Q: What does LDA give for Cu2CdSiS2TeSe [P1, No. 1] (remark: doubtful: it includes the strain energy of another functional's geometry)?
A: The energy of mixing from Cu2CdSiS2Se2 and Cu2CdSiS2Te2 in the C2 structure is 6.236 meV/atom.